First-principles data

When W2Ag (space group P-3m1) is calculated with LDA, the DOS within ~0.2 eV of EF is 0.650 states/eV per atom and the average electron speed at the Fermi level is 4.696 10⁵ m/s.

We ran GGA-PBEsol on BaAl2HfO6 (space group P21/m) and found that its ⟨d⟩ from the Hf site to its 4 NNs is 2.000 Å.

We ran GFN1-xTB (tight binding) on WMoS2Se2 (space group Cm) (+1% biaxial strain in the (100) plane) and found that its E(ε) − E(0) is 2.167 meV/atom and its mean biaxial stress (tension positive) is 1.878 GPa.

We ran HSE06@PBE on AlTaO4 (space group P2/c) and found that its computed energy gap is 5.5 eV.

We ran LDA on an isolated sheet of HfVS4 and found that its net spin moment is 0.1 μB per atom.

When hexagonal GeO2 is calculated with HSEsol, the computed Eg (direct) is 5.076 eV. In the lab, it shows a band gap of 6.6 eV (hexagonal, quartz type).

When VFe6Co5 (space group Cmmm) (+4.5% shear strain between [100] and [010]) is calculated with WC (remark: doubtful), the computed energy gap is 0.0 eV.

When TiSi2 (space group I4/mmm) (on the lattice of TiAl2) is calculated with GGA-PBEsol, the ρλ figure of merit for basal-plane transport is 7.999 10⁻¹⁶ Ω m² and the ρ0 × λ (∥ c) is 7.497 10⁻¹⁶ Ω m².

We ran GGA-PBE on Ca2Si3C (space group R32) (-1.2% uniaxial strain along [1-100]) and found that its avg. transverse strain εT is 0.391 %.

We ran rev-vdW-DF2 on ZnPbS2 (space group P-6m2) and found that its heat of formation is -0.5 eV per atom.

We ran GFN1-xTB (tight binding) on GaAl2As3 (space group P3m1) (+1.6% uniaxial strain along [1-100]) and found that its E(ε) − E(0) is 1.384 meV/atom and its uniaxial stress (+ tensile, − compressive) is 1.255 GPa.

We ran r²SCAN+SOC on SrMg2 (space group P63/mmc) (remark: doubtful: it includes the strain energy of another functional's geometry) and found that its heat of formation is -0.1 eV per atom. In the lab, SrMg2 (P63/mmc) shows a formation enthalpy of -21.3 kJ/mol (Laves phase).

When TiTaNbNi9 (space group P4mm) is calculated with MACE-MPA-0 (machine-learned potential), the heat of formation is -0.3 eV per atom.

When K3TaNb2O9 (space group P4mm) (+3% uniaxial strain along [110]) is calculated with MACE-MPA-0 (machine-learned potential), the cell volume per atom is 14 A^3/atom.

We ran GGA-PBE on CrTiTaN3 (space group P3m1) (remark: doubtful) and found that its cell volume per atom is 10 A^3/atom.

We ran PBE+D3(BJ) on Li4CaN2 (space group I41/amd) (-1.2% biaxial strain in the (001) plane) and found that its cell volume per atom is 12 A^3/atom.

We ran rev-vdW-DF2 on ThZn2 (space group P6/mmm) (+2.4% shear strain between [1-100] and [11-20]) and found that its DOS within ~0.2 eV of EF is 1.104 states/eV per atom.

When WGeSiO6 (space group P2) (-1.5% uniaxial strain along [001]) is calculated with MACE-MPA-0 (machine-learned potential), the cell volume per atom is 17 A^3/atom.

When HfSiO4 (space group F-43m) (-2.4% biaxial strain in the (001) plane, other dimensions held) is calculated with r²SCAN, the computed Eg (direct) is 5.397 eV.

When Pb6SeS2Te3 (space group P31m) is calculated with GGA-PBE, the cell volume per atom is 40 A^3/atom.

We ran rSCAN on hexagonal Ti3Sn and found that its DOS within ~0.2 eV of EF is 0.956 states/eV per atom.

When Pb5C4Ge (space group R3m) is calculated with r²SCAN+rVV10, the DOS within ~0.2 eV of EF is 0.213 states/eV per atom.

When BaCaSn2O6 (space group P4/mmm) is calculated with MS2 (remark: doubtful: it includes the strain energy of another functional's geometry), the heat of formation is -2.4 eV per atom.

When SnSiGe2 (space group Cm) is calculated with GGA-PBEsol, the cell volume per atom is 25 A^3/atom.